Task: estimate the r²SCAN result for Ti2Pd3Cu4 in C2/m, no. 12.
Answer: ρλ along the worst axis 26.8 ×10⁻¹⁶ Ω m²

Task: estimate the r²SCAN result for Mg2InVN4 in Pmn2_1, no. 31.
Answer: elastic tensor component C11 239 GPa, elastic tensor component C12 111 GPa, elastic tensor component C13 102 GPa, elastic tensor component C22 229 GPa, elastic tensor component C23 93.4 GPa and elastic tensor component C33 212 GPa

Task: estimate the r2SCAN+U result for Fe2Sc2O7 in Fd-3m.
Answer: ε″ (interband, 0.5 eV) 5.6, ε″ (interband, 0.75 eV) 10, ε″ (interband, 1 eV) 7.5, ε″ (interband, 1.25 eV) 8.3, ε″ (interband, 1.5 eV) 3.9 and ε″ (interband, 2 eV) 3.2

Task: estimate the r²SCAN result for YAgAl in C2/m, no. 12.
Answer: shortest Ag–Al bond length 2.62 Å and shortest Y–Ag bond length 3.12 Å

Q: What does r2SCAN+rVV10 give for Ba2GeN in Pnma?
A: The number of 5p electrons per barium atom in filled states is 6.0, the DOS-weighted average of E − E_F over occupied Ba 5p states is -13.43 eV, the number of 4s electrons per germanium atom in filled states is 1.6, the DOS-weighted average of E − E_F over occupied Ge 4s states is -7.60 eV, the number of 4p electrons per germanium atom in filled states is 3.1 and the DOS-weighted average of E − E_F over occupied Ge 4p states is -1.72 eV.

Q: What does r2SCAN+rVV10 shifted to the HSE06 gap give for (N2H5)(BF4) in C2/c, no. 15?
A: The static refractive index n(0) is 1.43, the optical dielectric constant is 2.04, the n at 589 nm is 1.43, the optical anisotropy Δn in the long-wavelength limit is 0.004, the Δn at 589 nm is 0.005 and the constringence is 120.

Q: What does r²SCAN give for TlBa2YO5 in Cmc2_1, no. 36?
A: The shortest Tl–O bond length is 2.12 Å, the shortest Y–O bond length is 2.22 Å and the shortest Ba–O bond length is 2.59 Å.

Task: estimate the r2SCAN+rVV10 shifted to the HSE06 gap result for C14H14N4O3 in P-1, no. 2.
Answer: calculated E_onset − E_g 0.07 eV, photon energy at which the direct absorption coefficient reaches 10 μm⁻¹ 2.90 eV, direct absorption coefficient at 589 nm 0.00 per μm and ideal PCE at 0.5 μm absorber thickness (direct transitions only) 10.6 %

Q: What does r²SCAN give for Ba3Ca4Au4 in Immm, no. 71?
A: The cell volume per atom is 33.1 Å3/atom.

Q: What does r2SCAN+rVV10 give for (C3H6O)(Br2) in C2/c?
A: The DOS effective mass m_d* of the conduction band is 9.2 m_e, the effective conduction band density of states (300 K) is 6.9e+20 per cm³, the E_CB2 − E_CB1 is 0.35 eV, the effective mass of holes is 2.2 m_e, the effective hole mass for density of states calculations is 5.3 m_e and the N_v at 300 K is 3e+20 per cm³.

Q: What does r²SCAN give for Th2O(AsO3)(AsO4) in Cm?
A: The formation energy from the elements is -2.70 eV/atom.

Task: estimate the r²SCAN result for MgRuSi in Fmmm.
Answer: electric field gradient V_zz at Mg 3.28 ×10²¹ V/m², (V_xx − V_yy)/V_zz at the Mg site 0.65, Mg NQCC (absolute value) 15.8 MHz, highest-frequency Mg NQR line 4.43 MHz, electric field gradient V_zz at Ru 4.27 ×10²¹ V/m² and (V_xx − V_yy)/V_zz at the Ru site 0.07